First-principles data

compound	symmetry	theory	result
LiMn₂ZrSe₆	P-3m1	r2SCAN+rVV10	resistivity–mean free path product along the worst axis 279 ×10⁻¹⁶ Ω m²; transport spin polarization 100 %
La₂Ir₃ZnP₄	P-4m2	r²SCAN	resistivity–mean free path product along the worst axis 34.9 ×10⁻¹⁶ Ω m²
YZr2Ir2In3	Amm2	r²SCAN	resistivity–mean free path product along the worst axis 26.1 ×10⁻¹⁶ Ω m²
Cu2AgGa2	Cmmm	r²SCAN	resistivity–mean free path product along the worst axis 14.5 ×10⁻¹⁶ Ω m²
NbPd₆Au	P4/mmm	r²SCAN	resistivity–mean free path product along the worst axis 22.9 ×10⁻¹⁶ Ω m²
YbGaAl	P6₃/mmc	r²SCAN	resistivity–mean free path product along the worst axis 18.0 ×10⁻¹⁶ Ω m²
HfZrRhCu	Amm2	r²SCAN	resistivity–mean free path product along the worst axis 17.6 ×10⁻¹⁶ Ω m²
ThCr₄Al₈	I4/mmm	r²SCAN	resistivity–mean free path product along the worst axis 45.1 ×10⁻¹⁶ Ω m²
V4Al3	I4/mmm	r²SCAN	resistivity–mean free path product along the worst axis 64.4 ×10⁻¹⁶ Ω m²
La₄Pd₃Au	Pmm2	r²SCAN	resistivity–mean free path product along the worst axis 21.6 ×10⁻¹⁶ Ω m²
TaMo₃	Imma	r²SCAN	resistivity–mean free path product along the worst axis 13.9 ×10⁻¹⁶ Ω m²
PdAu3Ga3	C2/m	r²SCAN	resistivity–mean free path product along the worst axis 24.6 ×10⁻¹⁶ Ω m²
Ta₃NbW	C2/m	r²SCAN	resistivity–mean free path product along the worst axis 6.84 ×10⁻¹⁶ Ω m²
MgAl₂Si₂	P-3m1	r²SCAN	resistivity–mean free path product along the worst axis 72.1 ×10⁻¹⁶ Ω m²
Y₂Pt₄SnSi₃	P-4m2	r²SCAN	resistivity–mean free path product along the worst axis 14.4 ×10⁻¹⁶ Ω m²
Mg₄PdPt₂Au	R-3m	r²SCAN	resistivity–mean free path product along the worst axis 10.1 ×10⁻¹⁶ Ω m²
HfCoGe₂	P4/nmm	r²SCAN	resistivity–mean free path product along the worst axis 21.2 ×10⁻¹⁶ Ω m²
Ta₄Nb₅Rh	P4/mmm	r²SCAN	resistivity–mean free path product along the worst axis 13.4 ×10⁻¹⁶ Ω m²
La₄Co₄Ga	C2/m	r²SCAN	resistivity–mean free path product along the worst axis 45.5 ×10⁻¹⁶ Ω m²
Pd₂Pt₂Cu	R-3m	r²SCAN	resistivity–mean free path product along the worst axis 9.59 ×10⁻¹⁶ Ω m²
Ca₃Pt₂Ge₃	Cmcm	r²SCAN	resistivity–mean free path product along the worst axis 41.4 ×10⁻¹⁶ Ω m²
In₂BiSe	I4₁/amd	r2SCAN+rVV10	resistivity–mean free path product along the worst axis 23.9 ×10⁻¹⁶ Ω m²
Y₂TiSi₂	P4/mbm	r²SCAN	resistivity–mean free path product along the worst axis 62.8 ×10⁻¹⁶ Ω m²
Y₆ZnSe₅	C2/m	r²SCAN	resistivity–mean free path product along the worst axis 30.3 ×10⁻¹⁶ Ω m²